Simulation summary

With ωB97X-D3(BJ), we obtain for gaseous CoFCl(tmeda)⁺ (quintet, cation of: chlorofluoro(tetramethylethylenediamine)cobalt) an unpaired spin population on chlorine from Hirshfeld analysis of 0.34 and a Hirshfeld spin population on the tetramethylethylenediamine ligand of 0.35.